With DFT (r2SCAN), we obtain for a silicon dangling bond back-bonded to three oxygen atoms near the interface of SiO$_{2}$ with Si$_{0.75}$Ge$_{0.25}$(110) coherently strained to Si (4.3 Å into the amorphous SiO2 from interface 2, total charge 0, reaction: Si-F + H2O → Si-OH + HF) (remark: one path at one site in one model; not checked against measurements) an E$_{IS}$ − [E(neutral passivated site) + E(H$_{2}$O, gas)] of 0.15 eV, an energy at the top of the reaction barrier, taking the isolated uncharged passivated site plus H$_{2}$O in vacuum as zero of 1.44 eV and an E$_{final}$ − [E(isolated neutral passivated site) + E(H$_{2}$O, gas)] of 0.69 eV.

Calculations on a silicon dangling bond back-bonded to three silicon atoms near the interface of Al$_{2}$O$_{3}$ with Si(001) (0.5 Å into the Si from interface 2, the lower (001) face of Si against Al2O3, total charge 0, reaction: among the atoms of Si-Cl + H2O, a step that breaks Si-Cl, Al-O and O-H and forms Si-O, Al-Cl and O-H) with HISS (remark: one path at one site in one model; not checked against measurements) yield an E$_{IS}$ − [E(neutral passivated site) + E(H$_{2}$O, gas)] of 0.26 eV.

With RPBE, we obtain for a Si dangling bond (backed by three O) near the interface of SiO2 on Si(001) (3.1 Å into the amorphous SiO2 from interface 1, total charge 0, reaction: Si-F + H2O → Si-OH + HF) (remark: one path at one site in one model; not checked against measurements) an E$_{IS}$ − [E(neutral passivated site) + E(H$_{2}$O, gas)] of 0.22 eV, an energy at the top of the reaction barrier, taking the isolated uncharged passivated site plus H$_{2}$O in vacuum as zero of 1.80 eV and an E$_{final}$ − [E(isolated neutral passivated site) + E(H$_{2}$O, gas)] of 0.60 eV.

With RPBE, we obtain for a Si₂Ge-back-bonded Ge dangling bond near the interface of SiO$_{2}$ with strain-free Si$_{0.5}$Ge$_{0.5}$(001) (1.4 Å into the Si0.5Ge0.5 from interface 1, total charge 0, reaction: Ge-H + H2O → Ge-OH + H2) (remark: one path at one site in one model; not checked against measurements) an E$_{IS}$ − [E(neutral passivated site) + E(H$_{2}$O, gas)] of 0.63 eV, an energy at the top of the reaction barrier, taking the isolated uncharged passivated site plus H$_{2}$O in vacuum as zero of 1.89 eV and an E$_{final}$ − [E(isolated neutral passivated site) + E(H$_{2}$O, gas)] of 1.02 eV.

Calculations on a Ga dangling bond (backed by two As and one O) near the interface of Al2O3 on cation-terminated In0.5Ga0.5As(001) (0.5 Å into the In0.5Ga0.5As from interface 2, the lower cation-terminated (001) face of In0.5Ga0.5As against Al2O3, total charge 0, reaction: Ga-F + H2O → Ga-OH + HF) with RPBE (remark: one path at one site in one model; an end point may not be fully relaxed; the path dips below its start; not checked against measurements) yield an E$_{IS}$ − [E(neutral passivated site) + E(H$_{2}$O, gas)] of 0.84 eV.